According to DFT-LDA, AbA BcB-stacked Janus bilayer MoSSe (Se-Mo-S/S-Mo-Se) (under +4% biaxial strain, stacking listed bottom to top, anions in uppercase) (remark: not checked against measurements; rough, as the gap is nearly or fully closed) has a VBM relative to the vacuum level above of -4.634 eV and an E_CBM − E_vac (top side) of -4.506 eV.
According to r2SCAN+rVV10, 4L GaSe (AbbA BccB CbbC AccA stacking) (anion positions in capital letters, lowest atomic plane first) (remark: not checked against measurements) has an E_VBM relative to the top-surface vacuum level, at k = Γ + 0.07(K − Γ) of -5.487 eV, a layer 1 contribution to the VBM (layers counted from the bottom) of 14 %, a layer 2 contribution to the VBM (layers counted from the bottom) of 36 %, a layer 3 contribution to the VBM (layers counted from the bottom) of 36 %, a layer 4 contribution to the VBM (layers counted from the bottom) of 14 % and a zone-center conduction-band minimum (CBM) measured from the upper-surface vacuum level of -3.771 eV.
At the HSE06 on r2SCAN+rVV10 geometries level, a bilayer of BiTeCl (Cl-Bi-Te from the bottom) on BiTeCl (Te-Bi-Cl from the bottom) in AbC AcB stacking (anion positions in capital letters, lowest atomic plane first) (remark: not checked against measurements) shows an E_VBM relative to the top-surface vacuum level, at k = Γ + 0.24(K − Γ) of -6.324 eV, a layer 1 contribution to the VBM (layers counted from the bottom) of 19 %, a layer 2 contribution to the VBM (layers counted from the bottom) of 81 %, a zone-center conduction-band minimum (CBM) measured from the upper-surface vacuum level of -3.973 eV, a projected weight of the lowest-energy conduction band state on layer 1 from the bottom of 71 % and a projected weight of the lowest-energy conduction band state on layer 2 from the bottom of 29 %.
According to rev-vdW-DF2, AbC BaC-stacked SnSSe on SnSe2, with SnSSe ordered Se-Sn-S from the bottom (stacking notation starts at the bottom, capitals mark anions, common in-plane lattice imposed on the layers) (remark: not checked against measurements) has a VBM relative to the vacuum level above of -6.395 eV and an E_CBM − E_vac (top side) of -5.874 eV.
At the rev-vdW-DF2 with spin-orbit coupling level, a 5-layer stack of InSe in AbbA BccB AbbA BccB CaaC stacking (anion positions in capital letters, lowest atomic plane first) (remark: not checked against measurements) shows an E_VBM relative to the top-surface vacuum level, at k = Γ + 0.12(K − Γ) of -5.564 eV, a layer 1 contribution to the VBM (layers counted from the bottom) of 11 %, a layer 2 contribution to the VBM (layers counted from the bottom) of 22 %, a layer 3 contribution to the VBM (layers counted from the bottom) of 30 %, a layer 4 contribution to the VBM (layers counted from the bottom) of 25 % and a layer 5 contribution to the VBM (layers counted from the bottom) of 12 %.
According to DFT-LDA, a 6-layer stack of WS2 in AbA BcB CaC AbA CaC AbA stacking (anion positions in capital letters, lowest atomic plane first) (remark: not checked against measurements) has a VBM relative to the vacuum level above of -5.316 eV and an E_CBM − E_vac (top side) of -4.430 eV.
At the HSE06 on r2SCAN+rVV10 geometries level, an AgSbP2S6 monolayer isostructural with monolayer CuInP2S6 (structural relaxation initialized in a polar state) (remark: not checked against measurements; it has no polar well) shows a valence band maximum at 0.47 of the way from Γ to M relative to the upper vacuum level of -6.366 eV and a CBM energy at the K point referenced to the top-surface vacuum level of -3.964 eV.
At the r2SCAN+rVV10 level, a bilayer of MoSiGeN4 (N-Ge-N-Mo-N-Si-N from the bottom) on MoSi2N4 in AbBcBbA CbBaBbC stacking (stacking notation starts at the bottom, capitals mark anions, common in-plane lattice imposed on the layers) (remark: not checked against measurements) shows a valence-band maximum (VBM) at Γ vs. vacuum above the slab of -4.822 eV, a layer 1 contribution to the VBM (layers counted from the bottom) of 98 %, a layer 2 contribution to the VBM (layers counted from the bottom) of 2 %, a CBM energy at the K point referenced to the top-surface vacuum level of -3.679 eV, a projected weight of the lowest-energy conduction band state on layer 1 from the bottom of 0.00 % and a projected weight of the lowest-energy conduction band state on layer 2 from the bottom of 100 %.
According to r2SCAN+rVV10, an AgGaP2S6 monolayer isostructural with monolayer CuInP2S6 (structural relaxation initialized in a polar state) (remark: not checked against measurements; it has no polar well) has a valence band maximum at the K point with respect to the top-surface vacuum level of -6.038 eV and a zone-center conduction-band minimum (CBM) measured from the upper-surface vacuum level of -4.331 eV.
According to DFT-LDA, a 4-layer stack of GaS in AbbA CaaC AccA CbbC stacking (anion positions in capital letters, lowest atomic plane first) (remark: not checked against measurements) has a VBM relative to the vacuum level above of -5.831 eV and an E_CBM − E_vac (top side) of -4.224 eV.
According to DFT-LDA, MoS2, 6 layers, stacked AbA BcB AbA CaC BcB CaC (anion positions in capital letters, lowest atomic plane first) (remark: not checked against measurements) has a VBM relative to the vacuum level above of -5.310 eV and an E_CBM − E_vac (top side) of -4.610 eV.
At the PBEsol with spin-orbit coupling level, a single quintuple layer of Ga2SeTe2 in the α-In2Se3 type with Te-Ga-Se-Ga-Te atomic sheets from the bottom (polar start, lower cation fourfold and upper cation sixfold coordinated, relaxed) (remark: not checked against measurements; another form is lower than the polar one) shows a valence-band maximum (VBM) at Γ vs. vacuum above the slab of -5.101 eV and a CBM energy vs. the upper vacuum level (at 0.96 of Γ→M) of -4.801 eV.
At the rev-vdW-DF2 level, a 0°-aligned CdCl2-on-GaSe heterobilayer in the AbbA CaB registry (stacking notation starts at the bottom, capitals mark anions, common in-plane lattice imposed on the layers) (remark: not checked against measurements) shows a VBM relative to the vacuum level above of -5.928 eV and an E_CBM − E_vac (top side) of -4.367 eV.
According to r2SCAN+rVV10, the MgCl2 (top)/PtS2 (bottom) bilayer with antiparallel alignment and AbC AcB stacking (stacking notation starts at the bottom, capitals mark anions, common in-plane lattice imposed on the layers) (remark: not checked against measurements) has an E_VBM relative to the top-surface vacuum level, at k = Γ + 0.25(K − Γ) of -6.477 eV, a layer 1 contribution to the VBM (layers counted from the bottom) of 98 %, a layer 2 contribution to the VBM (layers counted from the bottom) of 2 %, a CBM energy vs. the upper vacuum level (at 0.46 of Γ→M) of -4.486 eV, a projected weight of the lowest-energy conduction band state on layer 1 from the bottom of 99 % and a projected weight of the lowest-energy conduction band state on layer 2 from the bottom of 1 %.
According to r2SCAN+rVV10, a bilayer of H-MoSTe (Te-Mo-S from the bottom) on MoSe2 in AbA BcB stacking (sites lettered from the bottom, anions in capitals, strained to a common lattice) (remark: not checked against measurements) has a valence-band maximum (VBM) at Γ vs. vacuum above the slab of -6.130 eV, a layer 1 contribution to the VBM (layers counted from the bottom) of 1 %, a layer 2 contribution to the VBM (layers counted from the bottom) of 99 %, a CBM energy at the K point referenced to the top-surface vacuum level of -5.537 eV, a projected weight of the lowest-energy conduction band state on layer 1 from the bottom of 100 % and a projected weight of the lowest-energy conduction band state on layer 2 from the bottom of 0.00 %.
At the rev-vdW-DF2 with spin-orbit coupling level, a bilayer of GaSe-type GaInS2 (S-In-Ga-S from the bottom) on HfSe2 in AbC AbbA stacking (stacking notation starts at the bottom, capitals mark anions, common in-plane lattice imposed on the layers) (remark: not checked against measurements) shows a valence-band maximum (VBM) at Γ vs. vacuum above the slab of -5.179 eV, a layer 1 contribution to the VBM (layers counted from the bottom) of 100 %, a layer 2 contribution to the VBM (layers counted from the bottom) of 0.00 %, an E_CBM at M w.r.t. the vacuum above the top surface of -4.879 eV, a projected weight of the lowest-energy conduction band state on layer 1 from the bottom of 99 % and a projected weight of the lowest-energy conduction band state on layer 2 from the bottom of 1 %.
According to r2SCAN+rVV10, a bilayer of PtSSe (S-Pt-Se from the bottom) in AbC BcA stacking (sites lettered from the bottom, anions in capitals) (remark: not checked against measurements) has an E_VBM relative to the top-surface vacuum level, at k = Γ + 0.25(K − Γ) of -5.256 eV, a layer 1 contribution to the VBM (layers counted from the bottom) of 60 %, a layer 2 contribution to the VBM (layers counted from the bottom) of 40 %, an energy of the conduction band bottom at 0.75 of the Γ-to-K line with the top-side vacuum level set to zero of -4.215 eV, a projected weight of the lowest-energy conduction band state on layer 1 from the bottom of 11 % and a projected weight of the lowest-energy conduction band state on layer 2 from the bottom of 89 %.
According to DFT-LDA, a bilayer of H-MoSTe (S-Mo-Te from the bottom) in AbA BcB stacking (sites lettered from the bottom, anions in capitals) (remark: not checked against measurements; rough, as the gap is nearly or fully closed) has a VBM relative to the vacuum level above of -3.658 eV and an E_CBM − E_vac (top side) of -3.544 eV.
At the HSE06 on r2SCAN+rVV10 geometries level, a bilayer of boron phosphide on WSSe (Se-W-S from the bottom) in AbA Bc stacking (sites lettered from the bottom, anions in capitals, strained to a common lattice) (remark: not checked against measurements) shows a valence band maximum at the K point with respect to the top-surface vacuum level of -5.492 eV, a layer 1 contribution to the VBM (layers counted from the bottom) of 2 %, a layer 2 contribution to the VBM (layers counted from the bottom) of 98 %, a CBM energy at the K point referenced to the top-surface vacuum level of -4.195 eV, a projected weight of the lowest-energy conduction band state on layer 1 from the bottom of 6 % and a projected weight of the lowest-energy conduction band state on layer 2 from the bottom of 94 %.
At the rev-vdW-DF2 level, AbC/AbC-stacked HfSSe over SnS2 (S, Hf and Se planes from the bottom up) (stacking notation starts at the bottom, capitals mark anions, common in-plane lattice imposed on the layers) (remark: not checked against measurements) shows a VBM relative to the vacuum level above of -5.926 eV and an E_CBM − E_vac (top side) of -5.450 eV.
At the HSE06 on r2SCAN+rVV10 geometries level, a bilayer of α-In2Se3-type Al2Te3 (fourfold side down) in AbBcA CbBaC stacking (anion positions in capital letters, lowest atomic plane first) (remark: not checked against measurements; rough, as the gap is nearly or fully closed) shows a valence band maximum at 0.26 of the way from Γ to M relative to the upper vacuum level of -6.032 eV, a layer 1 contribution to the VBM (layers counted from the bottom) of 0.00 %, a layer 2 contribution to the VBM (layers counted from the bottom) of 100 %, an E_CBM at M w.r.t. the vacuum above the top surface of -5.975 eV, a projected weight of the lowest-energy conduction band state on layer 1 from the bottom of 98 % and a projected weight of the lowest-energy conduction band state on layer 2 from the bottom of 2 %.
According to rev-vdW-DF2 with spin-orbit coupling, a bilayer of HfSSe (S-Hf-Se from the bottom) in AbC AbC stacking (sites lettered from the bottom, anions in capitals) (remark: not checked against measurements) has a valence-band maximum (VBM) at Γ vs. vacuum above the slab of -5.743 eV, a layer 1 contribution to the VBM (layers counted from the bottom) of 49 %, a layer 2 contribution to the VBM (layers counted from the bottom) of 51 %, an E_CBM at M w.r.t. the vacuum above the top surface of -5.247 eV, a projected weight of the lowest-energy conduction band state on layer 1 from the bottom of 42 % and a projected weight of the lowest-energy conduction band state on layer 2 from the bottom of 58 %.
At the DFT-LDA level, a bilayer of GaSe-type Ga2SeTe (Te-Ga-Ga-Se from the bottom) on SnSe2 in AbC AccA stacking (stacking notation starts at the bottom, capitals mark anions, common in-plane lattice imposed on the layers) (remark: not checked against measurements; rough, as the gap is nearly or fully closed) shows a VBM relative to the vacuum level above of -5.316 eV and an E_CBM − E_vac (top side) of -5.329 eV.
At the rev-vdW-DF2 with spin-orbit coupling level, a bilayer of PtSSe (Se-Pt-S from the bottom) on GaS in AbbA CbA stacking (sites lettered from the bottom, anions in capitals, strained to a common lattice) (remark: not checked against measurements) shows an E_VBM relative to the top-surface vacuum level, at k = Γ + 0.24(K − Γ) of -6.422 eV, a layer 1 contribution to the VBM (layers counted from the bottom) of 8 %, a layer 2 contribution to the VBM (layers counted from the bottom) of 92 %, a CBM energy vs. the upper vacuum level (at 0.46 of Γ→M) of -5.033 eV, a projected weight of the lowest-energy conduction band state on layer 1 from the bottom of 5 % and a projected weight of the lowest-energy conduction band state on layer 2 from the bottom of 95 %.
At the rev-vdW-DF2 level, a bilayer of GaSe-type Ga2SSe (Se-Ga-Ga-S from the bottom) on GaSe in AbbA BccB stacking (stacking notation starts at the bottom, capitals mark anions, common in-plane lattice imposed on the layers) (remark: not checked against measurements) shows a VBM relative to the vacuum level above of -6.000 eV and an E_CBM − E_vac (top side) of -4.520 eV.
At the DFT-LDA level, a bilayer of GaSe-type GaInS2 (S-In-Ga-S from the bottom) on ZrS2 in AbC BaaB stacking (stacking notation starts at the bottom, capitals mark anions, common in-plane lattice imposed on the layers) (remark: not checked against measurements) shows a VBM relative to the vacuum level above of -6.138 eV and an E_CBM − E_vac (top side) of -5.181 eV.
According to HSE06 on r2SCAN+rVV10 geometries, bilayer CaI2 (antiparallel, AbC AcB stacking) (anion positions in capital letters, lowest atomic plane first) (remark: not checked against measurements) has a valence-band maximum (VBM) at Γ vs. vacuum above the slab of -7.359 eV, a layer 1 contribution to the VBM (layers counted from the bottom) of 44 %, a layer 2 contribution to the VBM (layers counted from the bottom) of 56 %, an E_CBM at M w.r.t. the vacuum above the top surface of -2.467 eV, a projected weight of the lowest-energy conduction band state on layer 1 from the bottom of 57 % and a projected weight of the lowest-energy conduction band state on layer 2 from the bottom of 43 %.
According to rev-vdW-DF2, a pair of In2S3 monolayers isostructural with α-In2Se3 and stacked as AbBcA (lower, fourfold side down) and BaCcB (upper, fourfold side up) (vertical pressure Pz = 2 GPa, site labels in bottom-up order, uppercase anions) (remark: not checked against measurements; a layer's own planes slip at some shifts, so it may keep its form only by symmetry) has a VBM relative to the vacuum level above of -5.431 eV and an E_CBM − E_vac (top side) of -4.722 eV.
At the DFT-LDA level, a GaSe-type In2SSe homobilayer with Se-terminated inner faces and S-terminated outer faces in AbbA CbbC stacking, In pairs in the middle of each layer (anion positions in capital letters, lowest atomic plane first) (remark: not checked against measurements) shows a VBM relative to the vacuum level above of -6.049 eV and an E_CBM − E_vac (top side) of -4.918 eV.
At the DFT-LDA level, a parallel bilayer of GaSe-type GaTe in AbbA BccB stacking (sites lettered from the bottom, anions in capitals) (remark: not checked against measurements) shows a VBM relative to the vacuum level above of -5.036 eV and an E_CBM − E_vac (top side) of -4.203 eV.
At the HSE06 on r2SCAN+rVV10 geometries level, AbC BaC-stacked SnSSe on ZrS2, with SnSSe ordered S-Sn-Se from the bottom (stacking notation starts at the bottom, capitals mark anions, common in-plane lattice imposed on the layers) (remark: not checked against measurements) shows a valence-band maximum (VBM) at Γ vs. vacuum above the slab of -6.487 eV, a layer 1 contribution to the VBM (layers counted from the bottom) of 0.00 %, a layer 2 contribution to the VBM (layers counted from the bottom) of 100 %, an E_CBM at M w.r.t. the vacuum above the top surface of -4.903 eV, a projected weight of the lowest-energy conduction band state on layer 1 from the bottom of 41 % and a projected weight of the lowest-energy conduction band state on layer 2 from the bottom of 59 %.
At the optB86b-vdW level, a two-layer heterojunction with WS2 above and polar α-In2Se3 below (√7×√7 on 2×2 cells, rotated by 19°, the polar layer strained to fit, the polar layer's dipole towards WS2, which lies on its fourfold side) (remark: not checked against measurements) shows a VBM relative to the vacuum level above of -5.487 eV and an E_CBM − E_vac (top side) of -4.699 eV.